Simulation summary

Al₄NiPt₂ [R3̄m, No. 166], (101̄0) surface plane, 6.0 Å film by HSE (remark: doubtful: it includes the strain energy of another functional's geometry) => surface energy γ 1.76 J/m^2
Pd5In6 [C2/m] by GGA-PBEsol => average DOS within approximately ±0.4 eV of the Fermi level 0.349 states/eV per atom
Ag2ClBr [Fmm2] by HSE => computed direct gap Eg,dir 2.706 eV
RhCoW [Imm2, No. 44] by r²SCAN => total magnetic moment per atom 0.49 μ_B/atom
Ir₃TiO₈ [R3̄, No. 148] by r²SCAN => unit-cell edge length a 6.925 Å, cell length c 8.465 Å
CuPd₁₂Sb₃ [P4/mmm, No. 123], neutral Cu-on-Sb antisite (Cu_Sb) (site 1 of 2), 32-atom cell by r²SCAN => average DOS within approximately ±0.4 eV of the Fermi level 0.714 states/eV per atom
CdCa₂Sb₂ [Cmc2₁, No. 36] by HSE12+SOC => computed direct gap Eg,dir 1.240 eV
In₃Sc₅N₈ [P4mm, No. 99], substitutional S on the N site (S_N) (site 8 of 8), 6.25% S by GGA-PBEsol => computed gap between the highest occupied and lowest unoccupied levels 0.000 eV
PdRhV₆ [Pm3̄, No. 200], neutral C at an interstitial site (Cᵢ), 32-atom cell by GGA-PBEsol => average DOS within approximately ±0.4 eV of the Fermi level 1.107 states/eV per atom
Pd2BiO4 [P-1] by r²SCAN => unit-cell edge length a 5.734 Å, unit cell dimension b 6.070 Å, cell length c 6.440 Å
ScCl [R3̄m, No. 166], 2D form, 2 layers by rev-vdW-DF2 => average DOS within approximately ±0.2 eV of the Fermi level 1.810 states/eV per atom
Mo₂VTiN₄ [P6̄m2, No. 187], (112̄0) surface plane, 5.6 Å film by r2SCAN+SOC => computed bandgap energy 0.00 eV
Al₃In₃P₅As [P1, No. 1], substitutional Cd on the In site (Cd_In) (site 2 of 3), 1 in 6 by DFT-LDA (remark: doubtful: it includes the strain energy of another functional's geometry) => substitutional energy 1.11 eV
CsBeBr3 [Cmc21], (010) surface, 21.4 Å film by GGA-PBEsol => surface energy γ 0.08 J/m^2
Ga₄Cu₂EuBa [Amm2, No. 38] by r²SCAN => ΔH_mix relative to BaCuGa₂ (Cmcm) and EuCuGa₂ (Cmcm) 29.24 meV/atom, Hill-averaged Poisson ratio 0.297, longitudinal wave velocity of the polycrystalline aggregate 3.643 km/s, polycrystalline shear wave velocity 1.958 km/s, Debye temperature ΘD from the average sound velocity 234.3 K
Sn₆InAu₅ [P3̄m1, No. 164], substitutional Sb on the Sn site (Sb_Sn) (site 3 of 3), 1 in 18 by GGA-PBEsol => unit-cell edge length a 4.284 Å, cell length c 18.06 Å, mean distance between the dopant and its 6 nearest neighbours 2.868 Å, relative variation of the volume per atom 0.297 %
InSnCrF6 [P3], sheet, 1 layer by HSE (remark: doubtful) => IP 8.65 eV
Y₃MgBa₃Se₈ [R3̄m, No. 166], neutral vacancy on the Ba sublattice (V_Ba), 30-atom cell, from the pure elements by GGA-PBEsol => formation energy 2.64 eV
MnP-type RhSb, (0 0 1) surface plane, 9.5 Å film by r2SCAN+SOC => vacuum work function 4.74 eV
V₂Ti₂C₃N [R3̄m, No. 166], (112̄0) surface plane, 4.4 Å film by r²SCAN => surface energy γ 3.48 J/m^2
Ru₄VSc₃ [P4/mmm, No. 123], (1 1 0) surface plane, 10.9 Å film by optB88-vdW => computed bandgap energy 0.00 eV
NO₃Br [P2₁2₁2₁, No. 19], substitutional S on the O site (S_O) (site 2 of 3), 8.33% S by rVV10 => computed widest DOS gap near the Fermi level EF 1.556 eV, computed gap between the highest occupied and lowest unoccupied levels 1.556 eV
Co₂RhSc₃ [P4/mmm, No. 123], (1 0 1) surface plane, 11.8 Å film by r²SCAN (remark: doubtful) => average DOS within approximately ±0.2 eV of the Fermi level 0.429 states/eV per atom
Li₆S₂Se [I4/mmm, No. 139], (1 0 1) surface plane, 15.8 Å film by MGGAC => IP 5.62 eV
MgLaGa2Al [I-4m2], neutral Al-on-Mg antisite, 25-atom cell by OFR2 => average DOS within approximately ±0.4 eV of the Fermi level 0.441 states/eV per atom
Hf₅ScN₆ [C2/m, No. 12] by HSE => average DOS within approximately ±0.4 eV of the Fermi level 0.256 states/eV per atom
PdNiIn2Bi [P3m1] by HSE (remark: doubtful: it includes the strain energy of another functional's geometry) => heat of formation -0.27 eV atom⁻¹
AgMo₆ [Fmmm, No. 69], (0 1 0) surface plane, 8.8 Å film by PET-OMat-S (machine-learned potential) => surface energy γ 2.31 J/m^2
chalcopyrite SnZnSb₂, substitutional Si on the Sn site (Si_Sn), 1 in 8 by r²SCAN => mean distance between the dopant and its 4 nearest neighbours 2.629 Å, relative variation of the volume per atom -1.681 %
Ba6In4O10TeSe [I4/mmm] by HSE => ΔH_mix relative to Ba₃In₂O₅Se (P4/mmm) and Ba₃In₂O₅Te (P4/mmm) 3.072 meV/atom
6H-BaRuO3 [P63/mmc], Rb substituting for Ba (site 1 of 2), 1 in 6 by GGA-PBEsol => average DOS within approximately ±0.4 eV of the Fermi level 0.655 states/eV per atom
NiNb₄Zr₄ [I4/mmm, No. 139] by HSE => computed bandgap energy 0.00 eV